DFT results

MoH* on Si-terminated t-MoSi2(112)
functional: rev-vdW-DF2
d_min(Mo–Si), adsorbate Mo to surface Si: 2.40 angstrom
shortest adsorbate-surface Mo-Mo bond length: 3.17 angstrom
d_min(H–Si), adsorbate H to surface Si: 1.75 angstrom
Mo–H bond length in the adsorbate: 1.90 angstrom